Calculated properties

[r2SCAN+rVV10] amorphous SiCN:H with a hydrogen content of 39 at.% (simulation cell Si36N22C28H54), reaction Si-C + HCl → Si-Cl + H-C of one molecule with one Si-C bond, at one 1.89 Å bond picked for a low transition state and for a low product, with the attacked Si bonded to 1 H, 1 N and 2 C, and the leaving C to 1 H and 3 Si at angles of 90°, 110° and 146° to the bond (remark: not checked against measurements; the glass is a bond-switching model): energy of the molecular precursor state relative to the gas-phase molecule plus the empty glass = -0.45 eV